* low-density a-InGaZnO₄ (ρ = 5.24 g/cm³), In atom (bonded to 5 O; 3.77 Å from the defect) at interstitial H (charge -1; as H on metal; nearest metals In at 1.8 Å, In at 1.9 Å, Zn at 2.8 Å, Zn at 3.0 Å and Zn at 3.3 Å): HSE06 on r2SCAN geometries (remark: such values missed their lab check, which had only other elements; a learned potential made the glass; usually not the lowest form at this charge; includes a lasting rearrangement of the glass) quadrupole coupling C_Q of ¹¹⁵In 277 MHz
* a-In–Ga–Zn–O with cation ratio In:Ga:Zn = 4:1:1, In atom (with a share of the trapped electrons; neighbours O at 2.14, 2.15, 2.20 and 2.22 Å; nearest metal In at 3.02 Å; 1.61 Å from the defect) at an O vacancy (charge 0; the missing O was bonded to 4 In; nearest metals In at 1.6 Å, In at 2.0 Å, In at 2.2 Å, In at 2.6 Å and Ga at 3.7 Å): HSE06 on r2SCAN geometries (remark: such values missed their lab check, which had only other elements; a learned potential made the glass; it may ionize in a larger cell) quadrupole coupling C_Q of ¹¹⁵In 183 MHz, field-gradient asymmetry η 0.84
* a-In–Ga–Zn–O with cation ratio In:Ga:Zn = 3:1:2, In atom (with a share of the trapped electrons; neighbours O at 2.10, 2.24 and 2.34 Å; nearest metal Zn at 2.96 Å; 3.68 Å from the defect) at interstitial H (charge -1; as a hydroxyl; nearest metals Zn at 2.4 Å, Zn at 2.4 Å, In at 2.6 Å, In at 2.7 Å and In at 2.9 Å): LAK on r2SCAN geometries (remark: such values missed their lab check, which had only other elements; a learned potential made the glass; the structure isn't a minimum in HSE06; it may ionize in a larger cell; metals trap two of the electrons, and in HSE06 such forms are almost never as stable as charge +1; includes a lasting rearrangement of the glass) quadrupole coupling C_Q of ¹¹⁵In 308 MHz, field-gradient asymmetry η 0.63